| formula | case | method | remark | most stable charge state for E_F at the valence band maximum of monolayer WS₂ [e] | most stable charge state for E_F at the CBM of single-layer WS₂ [e] |
|---|---|---|---|---|---|
| S vacancy near the a-HfO₂/monolayer-WS₂ interface | depth 1.5 Å in the WS₂ monolayer from interface 2, 3 W neighbours | HISS | one site in one model; shallow levels aren't counted | 0.00 | -1 |